Simulation summary

Crystal  Symmetry  System  Theory  Remark  Result
B2FeHfO6  P-1, No. 2  -  r2SCAN+U  -  formation energy from the elements -2.82 eV per atom
Cl2OV2  I4/mmm, No. 139  -  r2SCAN+rVV10  -  formation energy from the elements -1.75 eV per atom
Rb2LiDyBr6  Fm-3m  -  hybrid DFT (HSE06)  4f levels left out  theoretical smallest direct band-gap energy Eg,dir 5.32 eV
FeLiO5P  C2/m, No. 12  -  r2SCAN+U  -  largest local moment 3.73 μB; Js 0.00 T; energy of the lowest non-ferromagnetic order relative to the ferromagnetic state -61 meV per magnetic atom
CsGa4KMnO9  Cmcm, No. 63  -  r2SCAN+U  -  net magnetic moment μ 0.00 μB per atom
Ga4Zr  I4/mmm, No. 139  -  DFT (PBE)  -  net magnetic moment μ 0.00 μB per atom
Cs2F6Ti  Fm-3m, No. 225  -  hybrid DFT (HSE06)  -  theoretical electronic band gap 7.43 eV
Ba5Bi2I4O6  C2/m, No. 12  -  hybrid DFT (HSE06)  -  theoretical smallest direct band-gap energy Eg,dir 3.86 eV
Ca2O4Zr  P2_1/c, No. 14  -  DFT (r2SCAN)  -  formation energy from the elements -3.44 eV per atom
Hg2As3Br  C2/c  -  r2SCAN+rVV10  -  ρ_calc 7.68 g/cm3; formation energy with respect to competing phases -33 meV per atom; cohesion energy 2.23 eV per atom
Ca2Mg3CdN4  P3m1  -  hybrid DFT (HSE06)  -  theoretical electronic band gap 1.82 eV
CaGa3N3  R3m, No. 160  -  DFT (r2SCAN)  -  net magnetic moment μ 0.00 μB per atom
La2MgMnO6  R-3  -  r2SCAN+U  -  net magnetic moment μ 0.00 μB per atom
CaCo3O5  Cmcm  -  DFT (r2SCAN)  -  mean atomic volume 9.6 Å3/atom
Ag2FeO3  Cmc2_1, No. 36  -  DFT (r2SCAN)  -  ρ_calc 6.28 g/cm3; formation energy with respect to competing phases 107 meV per atom; cohesion energy 3.84 eV per atom
O3TiV  R-3, No. 148  -  hybrid DFT (HSE06)  -  theoretical smallest direct band-gap energy Eg,dir 1.66 eV
VSiO3  R-3  -  DFT (r2SCAN)  -  theoretical electronic band gap 2.89 eV
Cu3Fe4LiO12  Im-3, No. 204  -  DFT (r2SCAN)  -  net magnetic moment μ 0.61 μB per atom
Sr(N3)2  P21/m  -  DFT (r2SCAN)  -  mean atomic volume 14.3 Å3/atom
BaTe3  P-421m  -  DFT (r2SCAN)  -  ρ_calc 5.96 g/cm3; formation energy with respect to competing phases 6 meV per atom; cohesion energy 3.28 eV per atom
CrI12Zr6  R-3, No. 148  -  r2SCAN+rVV10  -  ρ_calc 5.46 g/cm3; formation energy with respect to competing phases 1 meV per atom; cohesion energy 4.00 eV per atom
Br3LiPb  Pnma, No. 62  gap: HSE06, wavelength: 589, thickness: 500  HSE06, changed by as much as spin-orbit coupling changes PBE's  -  theoretical band-gap energy (incl. SOC) 3.45 eV
AuCV3  Pm-3m, No. 221  -  DFT (r2SCAN)  -  modulus of rigidity 128.2 GPa; E 315 GPa
F9Ni2Rb2  Cm, No. 8  -  r2SCAN+U  -  mean atomic volume 15.2 Å3/atom